Crystal	Space group	Functional	Remark	Alloy formation enthalpy from the F-43m parent compounds GaN and InN [meV/atom]
GaInN2	No. 115	rSCAN	doubtful: it includes the strain energy of another functional's geometry	52.48
InGa3N4	P-43m	HSEsol	doubtful: it includes the strain energy of another functional's geometry	44.36